First-principles data

| Compound | Symmetry | Case | Theory | Remark | Result |
|---|---|---|---|---|---|
| LiCa3YMg3SeS7 | Pm | - | DD-r2SCANH with spin-orbit coupling | - | E_g^dir − E_g (DD-r2SCANH) 0.00 eV |
| Ta5Ni13Pd2 | Pmmn | - | DFT (r2SCAN) | - | mean atomic volume 12.5 A^3/atom |
| terbium sesquibromide | C2/m | - | hybrid DFT (HSE06) | 4f levels left out | theoretical minimum direct energy gap 1.28 eV |
| Ca14Ti13O38H3(OH) | Pm | neutral Ti vacancy | r2SCAN+U | - | total magnetic moment difference (cell with one vacancy minus perfect cell) 0.00 μ_B |
| Re5Fe2Al3Sb2 | I4mm | - | DFT (r2SCAN) | - | formation energy from the elements -0.05 eV/atom |
| Mo5Ga | P-3m1 | (11-20) surface | DFT (r2SCAN) | - | specific surface energy 2.52 J m-2 |
| TaWTe2S2 | R-3m | - | optB86b-vdW | - | net magnetic moment μ 0.00 μB per atom |
| Sc18Co8Ga4GeSi | P4/mmm | - | DFT (r2SCAN) | - | mean atomic volume 17.9 A^3/atom |